Simulation summary

formula; case; functional; remark; ¹¹⁵In NMR quadrupolar coupling parameter C_Q [MHz]
low-density non-crystalline InGaZnO4 (mass density 4.75 g/cm³); "In atom (bonded to 5 O; 3.90 Å from the defect) at an O vacancy holding two H (charge +2; as one H on metal and a hydroxyl; the missing O was bonded to 2 In, 1 Ga and 1 Zn; nearest metals Zn at 2.0 Å, Ga at 2.1 Å, In at 2.6 Å, In at 2.7 Å and Ga at 3.3 Å)"; HSE06 on r2SCAN geometries; "such values missed their lab check, which had only other elements; a learned potential made the glass; the sign means little, as η is near 1"; -189